reaction Ni(CH2CHCH2)Cp(g) + 3/2 CH3OH(g) → Ni(s) + 8/3 CH3CHCH2(g) + 3/2 CO(g) | optB88-vdW//rev-vdW-DF2 (remark: this method missed its lab check, putting depositions too far uphill) | reaction energy (electronic) -0.11 eV | reaction free energy ΔG(T = 200 °C, pi = 1 bar for each gas) -1.68 eV | reaction free energy ΔG(T = 300 °C, pi = 1 bar for each gas) -1.98 eV | reaction free energy ΔG(T = 400 °C, pi = 1 bar for each gas) -2.27 eV
the reaction Cu(dmap)2(g) + 2 Al(CH3)3(g) → Cu(s) + 2 Al(dmap)(CH3)2(g) + 2 CH3(g), dmap: 1-dimethylamino-2-propoxide | optB88-vdW//rev-vdW-DF2 (remark: this method missed its lab check, putting depositions too far uphill) | reaction energy (electronic) -1.30 eV | reaction free energy ΔG(T = 200 °C, pi = 1 bar for each gas) -1.83 eV | reaction free energy ΔG(T = 300 °C, pi = 1 bar for each gas) -1.92 eV | reaction free energy ΔG(T = 400 °C, pi = 1 bar for each gas) -2.01 eV
reaction Ti(C6H6)2(g) + 2 SiH3Cl(g) → TiSi2(s) + 2 C6H6(g) + 2 H2(g) + 2 HCl(g) | optB88-vdW//rev-vdW-DF2 (remark: this method missed its lab check, putting depositions too far uphill) | reaction energy (electronic) -0.08 eV | reaction free energy ΔG(T = 200 °C, pi = 1 bar for each gas) -1.77 eV | reaction free energy ΔG(T = 300 °C, pi = 1 bar for each gas) -2.11 eV | reaction free energy ΔG(T = 400 °C, pi = 1 bar for each gas) -2.45 eV
reaction 54/13 ZrAl3(s) + Zr(CH3O)(MeCp)2(CH3)(g) → 1/3 Al2O3(s) + 2.949 Al4C3(s) + 67/13 ZrC(s) + 10 H2(g) | RPBE//rev-vdW-DF2 (remark: this method missed its lab check, putting depositions too far uphill) | reaction energy (electronic) -0.17 eV | reaction free energy ΔG(T = 200 °C, pi = 1 bar for each gas) -6.77 eV | reaction free energy ΔG(T = 300 °C, pi = 1 bar for each gas) -7.64 eV | reaction free energy ΔG(T = 400 °C, pi = 1 bar for each gas) -8.54 eV
reaction Mo(acac)3(g) + 5/4 CH3CH2OH(g) → Mo(s) + 7/2 CH3CCC(CH3)O(g) + 15/4 H2O(g), acac: acetylacetonate | optB88-vdW//rev-vdW-DF2 (remark: this method missed its lab check, putting depositions too far uphill) | reaction energy (electronic) 8.77 eV | reaction free energy ΔG(T = 200 °C, pi = 1 bar for each gas) 3.83 eV | reaction free energy ΔG(T = 300 °C, pi = 1 bar for each gas) 2.88 eV | reaction free energy ΔG(T = 400 °C, pi = 1 bar for each gas) 1.94 eV
5 MoI4(g) + 3 SiHCl3(g) + 3 H2(g) → Mo5Si3(s) + 10 I2(g) + 9 HCl(g) | RPBE//rev-vdW-DF2 (remark: this method missed its lab check, putting depositions too far uphill) | reaction energy (electronic) 9.73 eV | reaction free energy ΔG(T = 200 °C, pi = 1 bar for each gas) 5.28 eV | reaction free energy ΔG(T = 300 °C, pi = 1 bar for each gas) 4.40 eV | reaction free energy ΔG(T = 400 °C, pi = 1 bar for each gas) 3.54 eV
reaction 6 W(s) + (CH3)3CNH2(g) → W2N(s) + 4 WC(s) + 11/2 H2(g) | r2SCAN+rVV10//rev-vdW-DF2 (remark: not checked against measurements) | reaction energy (electronic) 0.30 eV | reaction free energy ΔG(T = 200 °C, pi = 1 bar for each gas) -3.22 eV | reaction free energy ΔG(T = 300 °C, pi = 1 bar for each gas) -3.69 eV | reaction free energy ΔG(T = 400 °C, pi = 1 bar for each gas) -4.16 eV
the reaction W(C6H6)2(g) + 6 HCHO(g) → W(s) + 6 C2H2(g) + 6 CO(g) + 6 H2(g) | RPBE//rev-vdW-DF2 (remark: this method missed its lab check, putting depositions too far uphill) | reaction energy (electronic) 12.44 eV | reaction free energy ΔG(T = 200 °C, pi = 1 bar for each gas) 3.07 eV | reaction free energy ΔG(T = 300 °C, pi = 1 bar for each gas) 1.44 eV | reaction free energy ΔG(T = 400 °C, pi = 1 bar for each gas) -0.21 eV
reaction 2 [AlH(CH3)2]2(g) + 1/3 [CuI]3(g) → CuAl(s) + 2 Al(CH3)3(g) + Al(CH3)2I(g) + 2 H2(g) | RPBE//rev-vdW-DF2 (remark: this method missed its lab check, putting depositions too far uphill) | reaction energy (electronic) -0.05 eV | reaction free energy ΔG(T = 200 °C, pi = 1 bar for each gas) -1.96 eV | reaction free energy ΔG(T = 300 °C, pi = 1 bar for each gas) -2.32 eV | reaction free energy ΔG(T = 400 °C, pi = 1 bar for each gas) -2.69 eV
reaction Ir(C2H4)2Cp(g) + 5/2 CH3OH(g) → Ir(s) + 9/2 C2H4(g) + 5/2 HCHO(g) | RPBE//rev-vdW-DF2 (remark: this method missed its lab check, putting depositions too far uphill) | reaction energy (electronic) 1.93 eV | reaction free energy ΔG(T = 200 °C, pi = 1 bar for each gas) -1.18 eV | reaction free energy ΔG(T = 300 °C, pi = 1 bar for each gas) -1.73 eV | reaction free energy ΔG(T = 400 °C, pi = 1 bar for each gas) -2.28 eV